AuSn$_3$Ta$_{12}$ (Fm$\bar{3}$) / optB88-vdW (remark: doubtful: it includes the strain energy of another functional's geometry) / energy relative to the composition-weighted average of Ta$_3$Sn and Ta$_3$Au in their Pm$\bar{3}$n forms 20.96 meV per atom